Computed values

PET-OMat-S (machine-learned potential) gives a neutral zirconium vacancy (VZr) in CuRh2Zr (#123) (32-atom cell, from the pure elements) an E_f of 4.89 eV.
DFT-PBEsol gives a neutral H interstitial in Sc2IrPt (Cmmm) (32-atom cell, from the pure elements) an E_f of -0.13 eV.
DFT-PBEsol predicts that a neutral aluminum vacancy (VAl) (next to 6 Al, 4 Ni and 4 Pt) in Al6CuNi3Pt2 (#38) (24-atom cell, from the pure elements) has an E_f of 2.03 eV.
AM05 gives a neutral indium vacancy (VIn) (site 3 of 5) in In2PAs (#25) (32-atom cell, from the pure elements) (remark: doubtful: it includes the strain energy of another functional's geometry) an E_f of 3.42 eV.
DFT (LDA) gives a neutral gallium vacancy (VGa) (site 2 of 2) in GaInP2 (#8) (32-atom cell, from the pure elements) (remark: doubtful: it includes the strain energy of another functional's geometry) an E_f of 4.49 eV.
DFT-HSE06 gives a neutral O vacancy (site 5 of 5) in PbGe4O9 (C2) (28-atom cell, from the pure elements) (remark: doubtful: it includes the strain energy of another functional's geometry) an E_f of 3.47 eV.
SevenNet-0 (machine-learned potential) predicts that a neutral Co-on-Fe antisite in Fe2Co3 (I4/mmm) (25-atom cell, Fe-rich) (remark: doubtful: it relaxed to a cell whose proportions differ from the given one's by over 8%) has an E_f of 0.51 eV.
DFT-PBEsol predicts that a neutral Cu interstitial in CsAcSSe (R3m) (28-atom cell, from the pure elements) has an E_f of 1.61 eV.
PET-OMat-S (machine-learned potential) predicts that a neutral gallium antisite on the antimony site (GaSb) in Ga3Sc10Sb3 (#189) (32-atom cell, from the pure elements) has an E_f of 0.73 eV.
DFT-PBEsol predicts that a neutral platinum vacancy (VPt) (site 1 of 4) in Al9CuNiPt4 (#8) (45-atom cell, from the pure elements) (remark: doubtful) has an E_f of 2.21 eV.
DFT-r2SCAN gives a neutral N vacancy (site 4 of 5) in Nb5WCN5 (Cm) (36-atom cell, from the pure elements) an E_f of 2.95 eV.
DFT (LDA) gives a neutral Sb vacancy (site 1 of 3) in In7P4Sb3 (P1) (28-atom cell, from the pure elements) (remark: doubtful: it includes the strain energy of another functional's geometry) an E_f of 2.30 eV.
SevenNet-0 (machine-learned potential) predicts that a neutral aluminum vacancy (Vac_Al) in Al2VNb (#123) (32-atom cell, from the pure elements) has an E_f of 2.60 eV.
DFT-HSE06 gives a neutral calcium vacancy (VCa) in Rh3Ca2As (#166) (24-atom cell, from the pure elements) (remark: doubtful: it includes the strain energy of another functional's geometry) an E_f of 2.22 eV.
SG4 gives a neutral hydrogen interstitial (H_i) in Sn3Zr2Se10 (#12) (30-atom cell, from the pure elements) (remark: doubtful: it includes the strain energy of another functional's geometry) an E_f of 0.40 eV.
DFT-PBEsol predicts that a neutral selenium antisite on the tellurium site (SeTe) in a sheet of Mo2Se3Te (36-atom cell, from the pure elements) has an E_f of -0.74 eV.
DFT-r2SCAN predicts that a neutral sulfur vacancy (VS) (next to 1 Mg and 3 Zn) in Zn2MgS3 (#157) (36-atom cell, from the pure elements) has an E_f of 4.27 eV.
DFT-r2SCAN predicts that a neutral sulfur vacancy (VS) in palladium phosphide sulfide (#198) (24-atom cell, from the pure elements) has an E_f of 2.03 eV.
DFT (LDA) gives a neutral selenium antisite on the mercury site (SeHg) in Ga2HgSe3Te (#1) (35-atom cell, from the pure elements) (remark: doubtful: it includes the strain energy of another functional's geometry) an E_f of 1.64 eV.
DFT-PBEsol predicts that a neutral Sr vacancy in SrHfP2 (R3m) (28-atom cell, from the pure elements) has an E_f of 3.51 eV.
vdW-DF2 gives a neutral hydrogen interstitial (H_i) in MoCs2F6 (#164) (27-atom cell, from the pure elements) (remark: doubtful: it includes the strain energy of another functional's geometry) an E_f of 1.07 eV.
r²SCAN+SOC predicts that a neutral platinum vacancy (VPt) in ZnPt2Rh (#65) (32-atom cell, from the pure elements) (remark: doubtful: it includes the strain energy of another functional's geometry) has an E_f of 1.87 eV.
DFT-HSE06 predicts that a neutral gold vacancy (VAu) (site 1 of 3) in Al3Au4La2Si (#115) (30-atom cell, from the pure elements) (remark: doubtful: it includes the strain energy of another functional's geometry) has an E_f of 1.92 eV.
DFT-r2SCAN predicts that a neutral Cu interstitial in In5AlAs4Sb2 (P1) (24-atom cell, from the pure elements) (remark: doubtful) has an E_f of 1.49 eV.